Within DFT (r2SCAN), Cd(Ga) in Ba₂Mg₂Ga (space group P-1) (on 1 of 6 sublattice sites) is found to have a substitutional energy of 0.33 eV.
Within DFT (r2SCAN), a Pt₃B₂(10-10) slab (space group R-3c) (6.8 Å slab) is found to have an average nearest-neighbour interatomic distance of 2.088 Å, a film thickness (nucleus to nucleus) of 5.663 Å and a minimum interatomic distance of 2.048 Å.